* pre-reaction complex of the gas-phase addition VOCl3 + BH3 → VH(BH2O)Cl3, singlet state: PBE0-D3(BJ)//ωB97X-D3(BJ) (remark: not checked against measurements) H_rel (298 K, separated reactants as zero) -74.3 kJ mol⁻¹
* an intermediate of the gas-phase oxidative addition MoCl4 + N2H4 → Mo(NH2)2Cl4, triplet, with both the old and the new bonds: ωB97M-V//ωB97X-D3(BJ) (remark: not checked against measurements) H_rel (298 K, separated reactants as zero) -112.1 kJ mol⁻¹